Computed values

[r2SCAN+D3(BJ)] C2H6Br5SeTa [Cmc21], +0.8% biaxial strain in the (100) plane: distance from H to its farthest first-shell neighbor = 1.088 Å, out-of-plane strain ε⊥ for the (100) orientation = -0.320 %